DFT results

GGA-PBEsol gives a single Rh adatom on Rh(111) with 1/4 ML of adsorbed Cl (remark: the added element's arrangement is assumed) a d_min(adatom–Cl) at the saddle point of the lowest-energy hopping path of 2.28 Å, a saddle-point height over the outermost atom of the clean surface, lowest-energy hopping path of 0.21 Å, an atoms-in-molecules (AIM) charge at the saddle point of the minimum-barrier hop of 0.34 e and a size of the adatom's Hirshfeld spin moment at the activated state of the easiest hop of 0.00 μB.